Computed values

| Formula | Space group | System | lab value | Method | Result |
|---|---|---|---|---|---|
| WSSe | P-3m1, #164 | - | - | PBE+D3(BJ) | elastic tensor component C<sub>33</sub> 67.74 GPa; elastic tensor component C<sub>44</sub> 21.69 GPa; isotropic Poisson ratio (VRH) 0.198 |
| alpha-HgI<sub>2</sub> | P4<sub>2</sub>/nmc, #137 | - | Poisson's ratio = 0.328 (tetragonal, 293 K, Hill average from single-crystal constants, ultrasonic pulse) | rev-vdW-DF2 | elastic tensor component C<sub>33</sub> 15.38 GPa; elastic tensor component C<sub>44</sub> 6.68 GPa; isotropic Poisson ratio (VRH) 0.326 |
| Mo6Cr7 | R-3m | - | - | GGA-PBE | elastic tensor component C<sub>33</sub> 403.2 GPa; elastic tensor component C<sub>44</sub> 69.99 GPa |
| ordered Ga<sub>0.5</sub>Al<sub>0.5</sub>P | P-4m2, #115 | - | - | GGA-PBE | elastic tensor component C<sub>33</sub> 124.6 GPa; elastic tensor component C<sub>44</sub> 62.21 GPa; isotropic Poisson ratio (VRH) 0.244; H<sub>V</sub> (empirical estimate) 7.396 GPa; longitudinal acoustic velocity (polycrystalline average) 6.773 km s⁻¹; transverse sound velocity v<sub>t</sub> of the polycrystalline aggregate 3.940 km s⁻¹ |
| BaCaZr<sub>2</sub>O<sub>6</sub> | P4/mmm, #123 | - | - | GGA-PBEsol | elastic tensor component C<sub>33</sub> 337.9 GPa; elastic tensor component C<sub>44</sub> 44.81 GPa; isotropic Poisson ratio (VRH) 0.299; longitudinal acoustic velocity (polycrystalline average) 7.059 km s⁻¹; transverse sound velocity v<sub>t</sub> of the polycrystalline aggregate 3.781 km s⁻¹; θ<sub>D</sub> from the mean sound velocity 519.2 K |
| AlGa<sub>2</sub>P<sub>3</sub> | P3m1, #156 | on the lattice of AlGa2As3 | - | r²SCAN | elastic tensor component C<sub>33</sub> 130.4 GPa; elastic tensor component C<sub>44</sub> 44.82 GPa; isotropic Poisson ratio (VRH) 0.138; longitudinal acoustic velocity (polycrystalline average) 6.100 km s⁻¹; transverse sound velocity v<sub>t</sub> of the polycrystalline aggregate 3.952 km s⁻¹; θ<sub>D</sub> from the mean sound velocity 455.1 K |
| NaBiTe<sub>2</sub> | R-3m, #166 | - | - | GGA-PBE | elastic tensor component C<sub>33</sub> 36.38 GPa; elastic tensor component C<sub>44</sub> 15.16 GPa; isotropic Poisson ratio (VRH) 0.261; longitudinal acoustic velocity (polycrystalline average) 2.811 km s⁻¹; transverse sound velocity v<sub>t</sub> of the polycrystalline aggregate 1.599 km s⁻¹; θ<sub>D</sub> from the mean sound velocity 163.9 K |
| ordered In<sub>0.5</sub>Al<sub>0.5</sub>N | P3m1, #156 | - | - | GGA-PBEsol | elastic tensor component C<sub>33</sub> 311.2 GPa; elastic tensor component C<sub>44</sub> 59.84 GPa |